Calculated properties

## Ta$_3$Nb$_2$C$_5$ in Cm
PW91 results
calculated band gap: 0.00 eV